First-principles data

a-InGaZnO4 model prepared by cooling at 270 K/ps, In atom (bonded to 5 O; 2.60 Å from the defect) at an O vacancy (charge +2; the missing O was bonded to 2 In and 2 Zn; nearest metals Zn at 1.6 Å, Zn at 1.9 Å, In at 2.5 Å, In at 2.6 Å and Ga at 3.0 Å) by HSE06 on r²SCAN geometries (remark: such values missed their lab check, which had only other elements; a learned potential made the glass; includes a lasting rearrangement of the glass) => ¹¹⁵In quadrupole coupling C_Q (eQV_zz/h) 257 MHz